{"formula": "clean wurtzite ZnO(10-10) surface", "case": "reaction WF6 → WF5* + F* (dissociative adsorption), 1.34 nm² surface cell", "xc": "rev-vdW-DF2//r2SCAN+rVV10", "remark": "r2SCAN+rVV10 missed its lab check on barriers", "activation barrier from the adsorbed state [eV]": 0.24, "ΔETS with reactants at infinite separation as reference [eV]": -1.31, "reverse activation energy [eV]": 0.20}
{"formula": "H-covered Si(001)-2×1", "case": "reaction H* + H* → H2(g) (recombinative desorption; both atoms leave one Si atom) with both atoms from the first of two neighbouring top atoms that aren't dimerised (SiH-H and GeH-H), 2.36 nm² cell", "xc": "r2SCAN+rVV10", "remark": "this method missed its lab check on barriers", "forward activation energy [eV]": 1.96, "energy barrier of the reverse surface reaction, from adsorbed products [eV]": 0.12}